DFT results

compound  space group  system  method  ionization potential [eV]
(110)-oriented C$_{10}$H$_8$CoN$_2$S$_2$ surface  C2/c  H-terminated, with H, C, C, H, CoN, N, CH, C, S and C$_2$S beneath, from the bulk band edges  r²SCAN+rVV10  4.82
(103)-oriented MnAl$_2$Te$_4$ surface  I$\bar{4}$2m  Te-terminated, with Al beneath, from the bulk band edges  HSE06  6.11
(100)-oriented PbTe$_2$ surface  Pa$\bar{3}$  Te-terminated, with Pb beneath, from the bulk band edges  r²SCAN+rVV10  4.19
(310)-oriented HgCd$_2$SeS$_2$ surface  Cmc2$_1$  HgCd$_2$SeS$_2$-terminated, with HgCd$_2$SeS$_2$ beneath, from the bulk band edges  r²SCAN+rVV10  6.07